First-principles data

formula, symmetry, case, method, remark, result
Cu2ZnTiS4, Pmn2_1, -, PBE0, -, theoretical E_gap 2.6 eV
bismuth telluroiodide, -, sheet, PBE, doubtful, electron affinity (EA) 4.2 eV
Hf2SnSiO8, Cmm2, +0.75% biaxial strain in the (010) plane, MACE-MPA-0 (machine-learned potential), -, ΔE vs. the undeformed cell 1.939 meV per atom; average in-plane stress (σxx + σyy)/2 (tensile > 0) 3.621 GPa
TiTaNbCo9, P4mm, -, MS2, -, density of states within about 0.4 eV of the Fermi energy 0.619 states/eV per atom
MnGeO2, P4mm, -, LDA, -, theoretical E_gap 0.0 eV
Cd2SSe, P3m1, -, revTPSS, -, theoretical E_gap 0.9 eV
In4Al2N3Sb3, P3m1, -, PBE+D3, -, mean atomic volume 23 A^3/atom
Al5N3As2, I-4m2, -, optB88-vdW, doubtful: it includes the strain energy of another functional's geometry, E_form -0.9 eV per atom